Calculations on intermetallic Y$_3$Pd$_2$Al in P4/mmm with GGA-PBEsol yield a DOS within ~0.2 eV of E$_F$ of 0.641 states/eV per atom.

Calculations on an intermetallic ZrTi$_2$Ru$_3$(110) slab in P4/mmm (6.6 Å film) with GAM yield a DOS within ~0.2 eV of E$_F$ of 0.808 states/eV per atom.

With v2-sregTM, we obtain for intermetallic Sc$_2$RuIn in P4/mmm a DOS within ~0.2 eV of E$_F$ of 0.345 states/eV per atom.

With GGA-PBEsol, we obtain for an intermetallic Sc$_2$RuCo(110) slab in Fm$\bar{3}$m (8.8 Å film) a DOS within ~0.2 eV of E$_F$ of 1.085 states/eV per atom.

With r²SCAN, we obtain for a (001) surface slab of yttrium antimonide (Y$_2$Sb) (about 8 Å thick) a DOS within ~0.2 eV of E$_F$ of 0.818 states/eV per atom.

Calculations on an intermetallic Fe$_7$Co$_2$(0001) slab in P$\bar{3}$m1 (14.6 Å film) with r2SCAN+rVV10 yield a DOS within ~0.2 eV of E$_F$ of 0.504 states/eV per atom, a spin polarization ratio near the Fermi energy of -48.66 % and a maximum local spin moment of 3.048 Bohr magnetons.

Calculations on the (110) surface of MgYPdAg in F-43m (16.8 Å film) with r²SCAN yield a DOS within ~0.2 eV of E$_F$ of 0.623 states/eV per atom.

Calculations on Ag2CuSnSe4 in I-4 with r²SCAN yield a DOS within ~0.2 eV of E$_F$ of 0.630 states/eV per atom.

Calculations on a (110) surface slab of strontium palladium copper arsenide (Sr$_2$PdCuAs$_4$) (about 8 Å thick (on the ordered crystal's own axes), with Ni for the outermost Pd) with optB88-vdW yield a DOS within ~0.2 eV of E$_F$ of 0.452 states/eV per atom.

Calculations on the (10-10) surface of Ni2Cu3Al3 in P-62m (16.8 Å film) with HSE yield a DOS within ~0.2 eV of E$_F$ of 0.279 states/eV per atom.

With HSE, we obtain for an intermetallic HfTiNbSn(110) slab in P4mm (7.4 Å film) a DOS within ~0.2 eV of E$_F$ of 0.687 states/eV per atom.

Calculations on the (0001) surface of WCuAl in P3112 (10.6 Å film) with HSE yield a DOS within ~0.2 eV of E$_F$ of 0.464 states/eV per atom.